Relaxed structures from a DFT study of one Br atom on free-standing monolayer 1H-MoS2 with one S vacancy in the upper face

They can include metastable forms, forms that only their symmetry keeps from distorting, and reference structures, such as a clean host or a free molecule. Many lattices were held, and may come from another functional. Learned potentials proposed many of the starting structures, and made any amorphous part.

A sheet (1 Br, 27 Mo and 53 S atoms, net moment 1 μB), relaxed in r2SCAN+rVV10:
81
Lattice="14.2902 8.2505 0 -14.2902 8.2505 0 0 0 17" pbc="T T F"
S -4.761 2.749 6.74
S 4.759 2.748 6.74
S -9.534 5.508 6.732
S -6.357 5.499 6.725
S -3.179 5.493 6.728
S -0.001 5.479 6.737
S 3.177 5.493 6.729
S 6.356 5.499 6.725
S 9.533 5.508 6.732
S -4.771 8.246 6.717
S -1.591 8.239 6.715
S 1.589 8.239 6.715
S 4.769 8.246 6.717
S -7.951 8.253 6.732
S 7.949 8.252 6.732
S -6.355 11.001 6.723
S -3.186 10.991 6.711
S -0.001 10.992 6.711
S 3.184 10.991 6.711
S 6.353 11.001 6.723
S -1.611 13.737 6.709
S 1.609 13.736 6.709
S -1.592 2.725 6.774
S 1.59 2.725 6.774
S -11.138 8.269 6.773
S 11.135 8.27 6.773
S -0.001 0.006 6.855
Mo 0 14.586 8.242
Mo -6.356 3.669 8.289
Mo -3.186 3.678 8.306
Mo -0.001 3.665 8.321
Mo 3.183 3.677 8.306
Mo 6.354 3.669 8.289
Mo -11.115 6.417 8.305
Mo -7.941 6.415 8.289
Mo -4.769 6.418 8.282
Mo -1.591 6.415 8.285
Mo 1.588 6.415 8.285
Mo 4.767 6.418 8.282
Mo 7.939 6.415 8.289
Mo 11.113 6.418 8.305
Mo -9.521 9.172 8.309
Mo -6.352 9.167 8.282
Mo -3.18 9.161 8.273
Mo -0.001 9.159 8.269
Mo 3.178 9.16 8.273
Mo 6.35 9.167 8.281
Mo 9.519 9.172 8.309
Mo -4.764 11.913 8.28
Mo -1.599 11.902 8.269
Mo 1.597 11.902 8.27
Mo 4.762 11.913 8.28
Mo -1.614 0.941 8.376
Mo 1.611 0.941 8.376
S -6.353 5.502 9.847
S 6.352 5.502 9.847
S -4.764 8.252 9.839
S -1.589 8.253 9.834
S 1.586 8.253 9.835
S 4.762 8.252 9.839
S -6.346 10.998 9.842
S -3.178 10.989 9.835
S -0.002 10.99 9.824
S 3.176 10.989 9.836
S 6.344 10.998 9.843
S -4.769 13.741 9.849
S -1.585 13.722 9.839
S 1.583 13.722 9.841
S 4.767 13.74 9.849
S -4.78 2.761 9.862
S -1.614 2.802 9.889
S 1.612 2.802 9.889
S 4.778 2.761 9.862
S -3.184 5.52 9.85
S -0.001 5.517 9.855
S 3.182 5.52 9.85
S -11.072 8.239 9.883
S -7.925 8.247 9.851
S 7.923 8.247 9.851
S 11.07 8.24 9.883
Br -0.002 0.117 10.291

A sheet (1 Br, 27 Mo and 53 S atoms, net moment 1 μB), relaxed in r2SCAN+rVV10:
81
Lattice="14.2902 8.2505 0 -14.2902 8.2505 0 0 0 17" pbc="T T F"
S -1.625 2.716 5.725
S 1.583 2.721 5.724
S -11.142 8.253 5.724
S 11.103 8.257 5.726
S -1.588 13.728 5.724
S 1.545 13.729 5.726
S -0.02 16.481 5.667
S -6.371 5.486 5.785
S -3.199 5.479 5.781
S -0.02 5.488 5.763
S 3.16 5.483 5.779
S 6.331 5.485 5.786
S -7.962 8.24 5.782
S -4.785 8.235 5.791
S -1.61 8.235 5.784
S 1.569 8.234 5.785
S 4.744 8.236 5.791
S 7.922 8.239 5.78
S -9.543 10.987 5.779
S -6.371 10.984 5.787
S -3.192 10.984 5.78
S -0.021 10.98 5.777
S 3.151 10.984 5.78
S 6.331 10.984 5.785
S 9.503 10.987 5.778
S -4.784 13.735 5.767
S 4.744 13.733 5.767
Mo -12.775 9.118 7.24
Mo 12.735 9.121 7.244
Mo -0.024 14.705 7.243
Mo -3.187 3.632 7.328
Mo -0.025 3.62 7.289
Mo 3.151 3.641 7.33
Mo -7.968 6.405 7.336
Mo -4.782 6.396 7.346
Mo -1.606 6.394 7.334
Mo 1.567 6.39 7.336
Mo 4.742 6.4 7.346
Mo 7.928 6.405 7.336
Mo -9.568 9.153 7.329
Mo -6.376 9.152 7.347
Mo -3.194 9.155 7.346
Mo -0.02 9.151 7.342
Mo 3.153 9.155 7.346
Mo 6.337 9.152 7.346
Mo 9.527 9.152 7.328
Mo -7.96 11.9 7.345
Mo -4.776 11.907 7.336
Mo -1.598 11.916 7.327
Mo 1.557 11.917 7.327
Mo 4.736 11.906 7.336
Mo 7.92 11.902 7.342
Mo -3.164 14.67 7.29
Mo 3.124 14.667 7.291
S -1.562 2.653 8.849
S 1.52 2.654 8.808
S -11.227 8.229 8.846
S 11.19 8.233 8.846
S -1.564 13.815 8.847
S 1.52 13.815 8.847
S -0.023 5.446 8.875
S -6.379 5.486 8.9
S -3.185 5.465 8.896
S 3.149 5.469 8.898
S 6.339 5.488 8.901
S -7.982 8.236 8.897
S -4.784 8.233 8.905
S -1.605 8.228 8.9
S 1.565 8.226 8.9
S 4.744 8.237 8.905
S 7.943 8.236 8.897
S -9.558 10.977 8.897
S -6.365 10.991 8.902
S -3.184 11.003 8.896
S -0.02 10.998 8.893
S 3.143 11.003 8.897
S 6.327 10.991 8.9
S 9.519 10.977 8.894
S -4.747 13.757 8.875
S 4.708 13.755 8.875
Br 1.526 3.058 11.333

A sheet (1 Br, 27 Mo and 53 S atoms, net moment 1 μB), relaxed in r2SCAN+rVV10:
81
Lattice="14.2902 8.2505 0 -14.2902 8.2505 0 0 0 17" pbc="T T F"
Br 0.037 0.028 5.852
S -1.628 2.804 7.934
S 1.614 13.69 7.933
S -4.778 2.761 8.011
S 1.617 2.756 7.966
S 4.77 2.755 8.028
S -9.518 5.496 8.002
S -6.354 5.507 8.02
S -3.191 5.524 8.012
S 0 5.511 8.002
S 3.183 5.5 8.021
S 6.35 5.497 8.029
S 9.52 5.497 8.01
S 1.592 8.244 8.02
S 4.765 8.241 8.03
S 7.924 8.249 8.015
S -11.095 8.274 7.966
S -7.935 8.258 8.021
S -4.771 8.257 8.03
S -1.593 8.252 8.019
S 11.069 8.255 7.953
S -6.355 11.002 8.029
S -3.185 10.988 8.014
S 0.002 10.982 8.01
S 3.188 10.975 8.011
S 6.35 10.995 8.019
S -1.608 13.71 7.952
S 14.272 8.241 8.15
Mo -1.633 0.991 9.447
Mo 0.042 14.592 9.446
Mo 1.596 0.922 9.49
Mo -0.006 3.644 9.526
Mo 11.135 6.43 9.534
Mo 3.152 14.674 9.525
Mo -6.357 3.672 9.576
Mo -3.175 3.683 9.557
Mo 3.167 3.662 9.574
Mo 6.352 3.667 9.591
Mo -7.945 6.422 9.574
Mo -4.77 6.422 9.585
Mo -1.593 6.416 9.571
Mo 1.589 6.41 9.574
Mo 4.764 6.41 9.591
Mo 7.942 6.42 9.578
Mo -9.535 9.163 9.574
Mo -6.357 9.172 9.591
Mo -3.177 9.168 9.585
Mo 0.001 9.16 9.575
Mo 3.177 9.159 9.584
Mo 6.351 9.165 9.585
Mo 9.524 9.167 9.556
Mo -4.76 11.919 9.578
Mo -1.59 11.915 9.556
Mo 1.601 11.91 9.556
Mo 4.759 11.914 9.57
S -4.756 2.75 11.12
S -1.563 2.717 11.096
S 1.54 2.692 11.097
S 4.751 2.743 11.139
S -6.362 5.502 11.14
S -3.175 5.498 11.135
S -0.003 5.466 11.109
S 3.165 5.487 11.142
S 6.36 5.502 11.148
S 9.56 5.52 11.117
S -11.189 8.238 11.097
S -7.956 8.248 11.142
S -1.585 8.244 11.138
S 1.584 8.24 11.14
S 4.765 8.247 11.148
S -4.766 8.254 11.148
S 7.954 8.254 11.137
S 11.184 8.271 11.076
S -6.346 11.008 11.148
S -3.165 11.012 11.136
S 0.003 11.008 11.12
S 3.173 11.003 11.134
S 6.347 11.006 11.138
S -1.536 13.801 11.076
S 1.571 13.79 11.095
S 4.732 13.765 11.108

A sheet (1 Br, 27 Mo and 53 S atoms, net moment 1 μB), relaxed in r2SCAN+rVV10:
81
Lattice="14.2902 8.2505 0 -14.2902 8.2505 0 0 0 17" pbc="T T F"
Br -0.008 0.204 5.621
S -0.001 0.026 8.23
S -1.61 2.759 8.197
S 1.61 2.761 8.198
S -9.53 5.523 8.242
S -0.001 5.519 8.239
S 9.528 5.524 8.242
S -11.115 8.297 8.199
S 11.113 8.297 8.199
S -1.569 13.762 8.199
S 1.567 13.762 8.199
S -4.771 2.776 8.253
S 4.768 2.775 8.253
S -6.354 5.524 8.259
S -3.183 5.52 8.252
S 3.181 5.519 8.253
S 6.352 5.523 8.259
S -7.939 8.276 8.254
S -4.765 8.272 8.263
S -1.591 8.27 8.256
S 1.589 8.27 8.256
S 4.763 8.271 8.264
S 7.937 8.276 8.254
S -6.35 11.022 8.258
S -3.172 11.02 8.252
S -0.001 11.016 8.251
S 3.171 11.019 8.253
S 6.348 11.022 8.259
Mo -1.562 0.925 9.726
Mo 1.561 0.925 9.726
Mo -0.001 14.72 9.726
Mo -0.001 3.649 9.764
Mo -6.355 3.69 9.817
Mo -3.17 3.677 9.802
Mo 3.168 3.676 9.803
Mo 6.353 3.689 9.817
Mo -7.949 6.443 9.81
Mo -4.764 6.435 9.819
Mo -1.589 6.428 9.807
Mo 1.587 6.428 9.808
Mo 4.763 6.435 9.82
Mo 7.948 6.444 9.811
Mo -11.15 6.459 9.766
Mo 11.148 6.459 9.766
Mo -9.542 9.189 9.803
Mo -6.355 9.19 9.819
Mo -3.174 9.191 9.818
Mo -0.001 9.186 9.814
Mo 3.171 9.19 9.819
Mo 6.353 9.19 9.82
Mo 9.539 9.189 9.803
Mo -4.755 11.944 9.81
Mo 4.753 11.944 9.81
Mo -1.581 11.951 9.802
Mo 1.579 11.951 9.802
S -1.547 2.702 11.326
S 1.545 2.702 11.327
S -9.566 5.543 11.348
S -0.002 5.48 11.345
S 9.564 5.542 11.348
S -11.198 8.272 11.327
S 11.196 8.272 11.327
S -1.547 13.844 11.327
S 1.546 13.844 11.327
S -4.756 2.767 11.368
S 4.755 2.767 11.368
S -6.361 5.525 11.375
S -3.168 5.506 11.37
S 3.166 5.506 11.371
S 6.361 5.524 11.375
S -7.958 8.274 11.371
S -4.764 8.272 11.378
S -1.586 8.262 11.372
S 1.583 8.262 11.373
S 4.762 8.272 11.379
S 7.956 8.273 11.372
S -6.344 11.028 11.374
S -3.165 11.037 11.37
S -0.001 11.032 11.366
S 3.163 11.037 11.37
S 6.342 11.029 11.374

A sheet (1 Br, 27 Mo and 53 S atoms, net moment 1 μB), relaxed in r2SCAN+rVV10:
81
Lattice="14.2902 8.2505 0 -14.2902 8.2505 0 0 0 17" pbc="T T F"
Br -1.512 2.744 5.634
S 0.015 16.489 8.127
S -1.591 2.723 8.233
S 1.618 2.727 8.186
S -9.517 5.495 8.227
S -6.341 5.497 8.245
S -3.171 5.494 8.239
S 0.013 5.497 8.226
S 3.189 5.491 8.241
S 6.361 5.497 8.245
S -7.932 8.25 8.24
S -1.579 8.243 8.245
S 1.6 8.245 8.245
S 7.953 8.25 8.24
S -11.112 8.267 8.186
S 11.135 8.263 8.186
S -9.512 10.996 8.238
S -6.34 10.994 8.245
S -3.161 10.994 8.24
S 0.01 10.991 8.238
S 3.18 10.994 8.241
S 6.358 10.993 8.245
S 9.529 10.996 8.236
S -4.754 13.744 8.226
S -1.555 13.739 8.186
S 1.576 13.739 8.186
S -4.754 8.246 8.251
S 4.774 8.245 8.252
Mo -12.742 9.132 9.704
Mo 12.769 9.12 9.708
Mo 0.011 14.718 9.704
Mo -3.164 3.647 9.79
Mo 0.019 3.627 9.753
Mo 3.179 3.643 9.789
Mo -11.137 6.43 9.751
Mo -7.939 6.416 9.796
Mo -4.752 6.408 9.807
Mo -1.576 6.4 9.796
Mo 1.597 6.403 9.797
Mo 4.772 6.407 9.807
Mo 7.959 6.415 9.796
Mo -9.536 9.163 9.788
Mo -6.346 9.163 9.807
Mo -3.163 9.165 9.806
Mo 0.01 9.162 9.802
Mo 3.183 9.165 9.807
Mo 6.366 9.162 9.807
Mo 9.559 9.163 9.788
Mo -7.929 11.912 9.803
Mo -4.745 11.917 9.796
Mo -1.567 11.927 9.788
Mo 1.587 11.928 9.788
Mo 4.764 11.918 9.796
Mo 7.948 11.91 9.802
Mo -3.134 14.678 9.75
S -1.528 2.662 11.311
S 1.553 2.662 11.311
S -9.555 5.517 11.335
S 0.011 5.454 11.338
S -11.199 8.244 11.307
S 11.221 8.24 11.31
S -4.716 13.767 11.335
S -1.531 13.827 11.307
S 1.552 13.827 11.308
S -6.35 5.496 11.36
S -3.156 5.475 11.359
S 3.176 5.474 11.357
S 6.37 5.497 11.36
S -7.952 8.246 11.357
S -4.754 8.246 11.366
S -1.575 8.236 11.36
S 1.595 8.238 11.361
S 4.774 8.245 11.366
S 7.974 8.246 11.356
S -9.527 10.988 11.355
S -6.335 11.002 11.361
S -3.153 11.014 11.357
S 0.01 11.008 11.354
S 3.173 11.014 11.357
S 6.355 11.001 11.361
S 9.547 10.987 11.356

A sheet (1 Br, 27 Mo and 53 S atoms, net moment 1 μB), relaxed in r2SCAN+rVV10:
81
Lattice="14.2902 8.2505 0 -14.2902 8.2505 0 0 0 17" pbc="T T F"
Br 0.011 0.254 5.624
S -0.002 0.024 8.225
S -1.611 2.757 8.197
S 1.608 2.757 8.2
S -9.531 5.521 8.237
S -0.001 5.515 8.24
S 9.528 5.521 8.237
S -11.117 8.295 8.196
S 7.938 8.274 8.25
S 11.114 8.295 8.195
S -3.172 11.016 8.247
S -0.001 11.013 8.246
S 3.17 11.016 8.247
S -1.568 13.759 8.193
S 1.566 13.759 8.193
S -4.769 2.773 8.251
S 4.766 2.773 8.251
S -6.354 5.521 8.255
S -3.181 5.517 8.252
S 3.179 5.516 8.251
S 6.351 5.521 8.255
S -7.941 8.275 8.25
S -4.765 8.269 8.26
S -1.59 8.266 8.254
S 1.588 8.266 8.254
S 4.762 8.268 8.26
S -6.35 11.019 8.254
S 6.348 11.02 8.254
Mo -1.562 0.923 9.723
Mo 1.559 0.921 9.725
Mo -0.001 14.717 9.72
Mo -0.002 3.645 9.765
Mo -6.355 3.687 9.813
Mo -3.169 3.673 9.802
Mo 3.168 3.674 9.804
Mo 6.352 3.687 9.813
Mo -7.95 6.441 9.806
Mo -4.764 6.433 9.817
Mo -1.589 6.426 9.807
Mo 1.586 6.426 9.807
Mo 4.762 6.432 9.817
Mo 7.948 6.441 9.806
Mo -11.151 6.456 9.761
Mo 11.149 6.456 9.761
Mo -9.543 9.187 9.801
Mo -6.355 9.188 9.816
Mo -3.174 9.188 9.815
Mo -0.001 9.184 9.811
Mo 3.171 9.188 9.815
Mo 6.353 9.188 9.816
Mo 9.54 9.186 9.8
Mo -4.755 11.941 9.804
Mo -1.581 11.949 9.796
Mo 1.579 11.949 9.796
Mo 4.752 11.941 9.804
S -1.547 2.697 11.327
S 1.544 2.698 11.327
S -9.567 5.54 11.343
S -0.001 5.476 11.346
S 9.565 5.54 11.343
S -11.199 8.268 11.325
S 11.197 8.268 11.323
S -1.546 13.842 11.321
S 1.545 13.842 11.321
S -4.756 2.763 11.365
S 4.755 2.763 11.366
S -6.363 5.522 11.371
S -3.169 5.504 11.37
S 3.167 5.504 11.37
S 6.36 5.521 11.371
S -7.959 8.27 11.368
S -4.764 8.271 11.375
S -1.586 8.261 11.37
S 1.584 8.261 11.37
S 4.762 8.27 11.375
S 7.956 8.271 11.368
S -6.344 11.027 11.37
S -3.164 11.036 11.365
S -0.001 11.031 11.361
S 3.162 11.035 11.365
S 6.341 11.027 11.37
